| Compound | Space group | Theory | Result |
|---|---|---|---|
| Hf3CO2 | Immm | HISS+SOC | volume 12.0 Å³ per atom |
| ZrNbMoN3 | P-3m1 | MS-PBEl | energy of formation -0.87 eV per atom |